Calculated properties

When Pt8Ni in I4/mmm, tetragonal is calculated with DFT (PBEsol), the density of states within about 0.2 eV of the Fermi level is 1.599 states/eV per atom, the spin polarisation near the Fermi level is -27.89 % and the largest spin moment on one atom is 0.811 μB.
When a (11-20) slab of GeSi8C in R3m, rhombohedral (5.6 Å film) is calculated with HSE06 hybrid DFT, the density of states within about 0.2 eV of the Fermi level is 0.153 states/eV per atom.
When the (100) surface of V8Au in I4/mmm (4.4 Å film) is calculated with HSE06 hybrid DFT, the density of states within about 0.2 eV of the Fermi level is 0.654 states/eV per atom.
We ran r2SCAN+rVV10 on Ta6CrRu in I4/mmm and found that its density of states within about 0.2 eV of the Fermi level is 0.603 states/eV per atom.
We ran r2SCAN+SOC on La2AgIn3 in P3m1, trigonal and found that its density of states within about 0.2 eV of the Fermi level is 0.161 states/eV per atom.
We ran mBEEF on Au4Ag5 in I4/mmm and found that its density of states within about 0.2 eV of the Fermi level is 0.264 states/eV per atom.
We ran SCAN+rVV10 on TaNi2Ga in Fm-3m and found that its density of states within about 0.2 eV of the Fermi level is 0.506 states/eV per atom and its mean Fermi velocity is 4.004 10⁵ m/s.
When a (010) slab of Ta3W2Mo3 in Immm, orthorhombic (11.2 Å film) is calculated with DFT-LDA (remark: doubtful), the density of states within about 0.2 eV of the Fermi level is 0.610 states/eV per atom.